DFT results

rocksalt-structured MgO/BeO superlattice with (001) interfaces, 1/1 cation-layer period, stress-free, P21 symmetry by DFT-PBEsol (remark: not checked against measurements; the rock-salt cell is probably only metastable) -> minimum Γ-point optical phonon wavenumber (8-atom cell, without LO/TO splitting) 227 cm⁻¹, maximum optical phonon frequency at Γ (8-atom cell, LO–TO splitting neglected) 918 cm⁻¹
rutile TiO2, (111) film at +0.5% biaxial strain, space group C2 by DFT-PBEsol (remark: not checked against measurements; its symmetry isn't settled) -> minimum Γ-point optical phonon wavenumber (24-atom cell, without LO/TO splitting) 16 cm⁻¹, maximum optical phonon frequency at Γ (24-atom cell, LO–TO splitting neglected) 789 cm⁻¹
TiO2:Ga,Ta (rutile, 1 Ga_Ti + 1 Ta_Ti in 8 f.u.), lowest-energy configuration found, relaxed to zero stress, space group Cm by DFT-PBEsol (remark: not checked against measurements) -> minimum Γ-point optical phonon wavenumber (24-atom cell, without LO/TO splitting) 46 cm⁻¹, maximum optical phonon frequency at Γ (24-atom cell, LO–TO splitting neglected) 830 cm⁻¹
perovskite phase of RbTaO3, stress-free, space group Amm2 by DFT-PBEsol (remark: not checked against measurements; its symmetry isn't settled; one mode may be slightly unstable) -> minimum Γ-point optical phonon wavenumber (20-atom cell, without LO/TO splitting) 12 cm⁻¹, maximum optical phonon frequency at Γ (20-atom cell, LO–TO splitting neglected) 874 cm⁻¹
layered perovskite Sr2TiO4 (Ruddlesden-Popper type) with Sn occupying 1 of the Ti sites in every 4 formula units, relaxed to zero stress, P4/m symmetry by DFT-PBEsol (remark: not checked against measurements) -> minimum Γ-point optical phonon wavenumber (28-atom cell, without LO/TO splitting) 40 cm⁻¹, maximum optical phonon frequency at Γ (28-atom cell, LO–TO splitting neglected) 822 cm⁻¹
rutile TiO2/SiO2 (001) superlattice, alternating 2 and 1 cation layers, stress-free, space group P21/c by DFT-PBEsol (remark: not checked against measurements) -> minimum Γ-point optical phonon wavenumber (36-atom cell, without LO/TO splitting) 59 cm⁻¹, maximum optical phonon frequency at Γ (36-atom cell, LO–TO splitting neglected) 829 cm⁻¹
perovskite CaTiO3 with 6 Sn for Ti in 8 formula units, one quasi-random cell, stress-free, space group P21 by DFT-PBEsol (remark: not checked against measurements) -> minimum Γ-point optical phonon wavenumber (40-atom cell, without LO/TO splitting) 82 cm⁻¹, maximum optical phonon frequency at Γ (40-atom cell, LO–TO splitting neglected) 739 cm⁻¹
anatase TiO2 with 2 Bi for Ti and 1 O vacancy in 16 formula units, lowest arrangement found, stress-free, space group P-1 by DFT-PBEsol (remark: not checked against measurements; the anatase cell is partly reconstructed) -> minimum Γ-point optical phonon wavenumber (47-atom cell, without LO/TO splitting) 26 cm⁻¹, maximum optical phonon frequency at Γ (47-atom cell, LO–TO splitting neglected) 827 cm⁻¹